Computed values

Q: What does DFT-r2SCAN give for the (11-20) surface of Ga2AlBAs4 [R3m] (9.6 Å film)?
A: The VBM depth below vacuum is 5.2 eV.

Task: estimate the DFT-r2SCAN result for a 2D sheet of Pb₃CdSSe₃ (remark: doubtful).
Answer: VBM depth below vacuum 4.8 eV

Task: estimate the DFT-r2SCAN result for a tetragonal RbCuC₂(110) slab [P4/mmm] (t_film = 12.6 Å).
Answer: VBM depth below vacuum 4.5 eV

Q: What does EV93 give for a monoclinic ordered Mg₀.₂₅Zn₀.₇₅O(010) slab [P2₁/m] (t_film = 7.5 Å)?
A: The VBM depth below vacuum is 4.2 eV.